Computed values

Within vdW-DF, hexagonal AgMnO2 in P6_3/mmc (fixed AgNiO2 cell) is found to have a density of states at the Fermi level of 0.634 states/eV per atom, a spin polarisation near the Fermi level of -73.52 % and a largest spin moment on one atom of 2.073 μB.
monoclinic PdPtGeSi in Pm (P = 2.5 GPa) was studied in GGA-PBEsol, where its density of states at the Fermi level equals 0.252 states/eV per atom.
trigonal Si7C in P3m1 (-1.6% uniaxial strain parallel to [11-20]) was studied in GFN1-xTB (tight binding) (remark: doubtful: this method may have relaxed the cell to another structure than the given one), where its density of states at the Fermi level equals 0.026 states/eV per atom, its energy relative to the unstrained cell equals -8.953 meV/atom and its uniaxial stress, positive in tension equals 1.471 GPa.
cubic Pr2NiTiO6 in Fm-3m was studied in PBEsol+U, where its density of states at the Fermi level equals 2.015 states/eV per atom, its spin polarisation near the Fermi level equals 100 % and its largest spin moment on one atom equals 2.016 μB.
Within GGA-PBEsol, orthorhombic PtRu2GaAl2 in Cmmm is found to have a density of states at the Fermi level of 0.224 states/eV per atom.
cubic NiCu in Pm-3m was studied in GGA-PBEsol, where its density of states at the Fermi level equals 1.440 states/eV per atom, its mean Fermi velocity equals 1.911 10⁵ m/s, its spin polarisation near the Fermi level equals -66.48 %, its largest spin moment on one atom equals 0.177 μB and its energy relative to the CuPt type structure equals 78.14 meV/atom.
Within DFT-LDA, hexagonal ordered MnAs0.25P0.75 in P-6m2 is found to have a density of states at the Fermi level of 0.622 states/eV per atom, a spin polarisation near the Fermi level of -19.58 % and a largest spin moment on one atom of 2.636 μB.
Within GGA-PBE, cubic germanium antimonide (GeSb) in Fm-3m (+3% isotropic strain within the (001) plane) is found to have a density of states at the Fermi level of 0.555 states/eV per atom, a mean Fermi velocity of 13.37 10⁵ m/s, an energy relative to the unstrained cell of 19.12 meV/atom and a mean in-plane stress, positive in tension of 3.831 GPa.